Computed values

crystal & symmetry & case & method & remark & result \\
\hline
additional F atom in a-TiSi & - & in one cell, at the highest saddle of the easiest endless path, with nearby atoms Si 1.93, Ti 2.13, Ti 2.37, Ti 2.54 Å away & r2SCAN & a learned potential made the glass & Bader effective charge of F -0.94 e; approximate volume change per added F atom 9.9 Å³; Δr$_{max}$ over all host atoms (found for Si) 1.62 angstrom \\
dried amorphous SiO2, with strained, exposed Si and 1.4 free OH per nm² & - & F atom (bonded to Xe, and to Si of the surface) of intact adsorbed XeF2, coverage 0.69 per nm² & r2SCAN on r2SCAN+rVV10 geometries & one small patch, and a learned potential made the glass; the surface is metastable, as it has a lower form; at best metastable, as a reacted form is lower & ground-state Bader charge of F -0.73 e \\
bare, unpassivated (0001) surface of the α polymorph of Al$_{2}$O$_{3}$ & - & F atom (bonded to S, and to Al of the surface) of intact adsorbed SF6, adsorbate coverage of 0.73 per nm² & r2SCAN on r2SCAN+rVV10 geometries & - & ground-state Bader charge of F -0.70 e \\
hydroxylated m-HfO$_{2}$($\bar{1}$11) with terminal and bridging OH coverages of 2.3 and 2.3 nm⁻² & - & F atom (bonded to Cl, and to Hf of the surface) of intact adsorbed ClF3, adsorbate coverage of 0.76 per nm² & r2SCAN on r2SCAN+rVV10 geometries & partly dissociated, with a bond stretched by over 18%; at best metastable, as a reacted form is lower & ground-state Bader charge of F -0.47 e \\
H–Si(111) (one Si–H bond per top-layer atom) & - & F atom (in F2N; bonded to N; one of 2 alike) of reacted NF3 (split into F2N (on Si) and F (on Si)), adsorbate coverage of 0.87 per nm² & r2SCAN on r2SCAN+rVV10 geometries & other products may be lower & ground-state Bader charge of F -0.36 e \\
bare RuAl(110) & - & F atom (in CF; bonded to C) of reacted CF2 (split into CF (on Ru) and F (on Al)), coverage 1.00 per nm² & r2SCAN on r2SCAN+rVV10 geometries & other products may be lower & ground-state Bader charge of F -0.64 e; final-state Bader charge of F, including the core-hole charge 0.00 e; screening electrons gained by the adsorbate with the core hole (Bader count, which overstates charge transfer) 0.81 \\
bare Mo(110) & - & F atom (bonded to Mo, and to Mo of the surface; F-Mo 2.14 Å, F-surface Mo 2.03 Å; one of 2 alike) of intact adsorbed MoF6, coverage 0.89 per nm² & r2SCAN on r2SCAN+rVV10 geometries & at best metastable, as a reacted form is lower & ground-state Bader charge of F -0.73 e; final-state Bader charge of F, including the core-hole charge -0.06 e; screening electrons gained by the adsorbate with the core hole (Bader count, which overstates charge transfer) 0.45 \\
non-crystalline InGaZnO$_{4}$ carrying 6.9 OH per nm² of surface & - & F atom (in F6Mo; bonded to Mo; one of 3 alike) of reacted MoF6 (turned into F6MoO (with O from the slab, on In and Zn)), adsorbate coverage of 0.86 per nm² & r2SCAN on r2SCAN+rVV10 geometries & one small patch, and a learned potential made the glass; the surface is metastable, as it has a lower form; other products may be lower; less sure, as electrons probably drifted into a level that the hole pulls down & final-state Bader charge of F, including the core-hole charge 0.06 e; screening electrons gained by the adsorbate with the core hole (Bader count, which overstates charge transfer) 0.28 \\
uncovered (0001) face of ruthenium & - & F atom (bonded to Ta; F-Ta 1.88 Å) of intact adsorbed TaF5, adsorbate coverage of 0.99 per nm² & r2SCAN on r2SCAN+rVV10 geometries & a charge-transfer final state, so the main line may lie higher & final-state Bader charge of F, including the core-hole charge 0.03 e; screening electrons gained by the adsorbate with the core hole (Bader count, which overstates charge transfer) 0.75 \\
bare TiN(100) & - & F atom (in F2S, which has no bond to the surface; bonded to S; one of 2 alike) of reacted SF6 (split into F2S (with no bond to the surface) and 4 × F (on Ti)), coverage 0.86 per nm² & r2SCAN on r2SCAN+rVV10 geometries & other products may be lower & ground-state Bader charge of F -0.66 e \\
4H-SiC & P63mc & P on C's site next to interstitial F, 4H polytype, charge 0, on the C site with 4 Si at 1.88 to 1.90 Å, atom: F with 3 Si at 1.88 to 2.01 Å, 1 P at 2.25 Å and 5 C at 2.28 to 2.34 Å, part of the defect & r2SCAN & - & ground-state Bader charge of F -0.96 e \\
alpha-GaN & - & fluorine–oxygen complex (F$_{N}$–O$_{N}$), charge +1, atom: F with 3 Ga at 1.91 to 2.43 Å, part of the defect & r2SCAN & - & ground-state Bader charge of F -0.84 e \\